Computed values

HgPt (P4/mmm) | the bands' velocities (r2SCAN, with PBEsol's spin-orbit correction) | bare plasma frequency from the r2SCAN functional, after any correction for spin-orbit effects 6.62 eV
Mg2HfN2 (P-3m1), spin-orbit: if heavy | the bands' velocities (r2SCAN, with PBEsol's spin-orbit correction) | bare plasma frequency from the r2SCAN functional, after any correction for spin-orbit effects 3.96 eV
Ti₂HfN (Cmmm), spin-orbit: if heavy | the bands' velocities (r2SCAN, with PBEsol's spin-orbit correction) | bare plasma frequency from the r2SCAN functional, after any correction for spin-orbit effects 3.55 eV
L12 hafnium trialuminide, spin-orbit: if heavy | the bands' velocities (r2SCAN, with PBEsol's spin-orbit correction) | bare plasma frequency from the r2SCAN functional, after any correction for spin-orbit effects 7.16 eV
Sc2AsTe (P63/mmc), spin-orbit: if heavy | the bands' velocities (r2SCAN, with PBEsol's spin-orbit correction) | bare plasma frequency from the r2SCAN functional, after any correction for spin-orbit effects 3.27 eV
TiHfScN₃ (Imm2), spin-orbit: if heavy | the bands' velocities (r2SCAN, with PBEsol's spin-orbit correction) | bare plasma frequency from the r2SCAN functional, after any correction for spin-orbit effects 6.19 eV
titanium tin carbide MAX phase, spin-orbit: if heavy | the bands' velocities (r2SCAN, with PBEsol's spin-orbit correction) | bare plasma frequency from the r2SCAN functional, after any correction for spin-orbit effects 4.59 eV
TaCrB2 (Amm2), spin-orbit: if heavy | the bands' velocities (r2SCAN, with PBEsol's spin-orbit correction) | bare plasma frequency from the r2SCAN functional, after any correction for spin-orbit effects 4.82 eV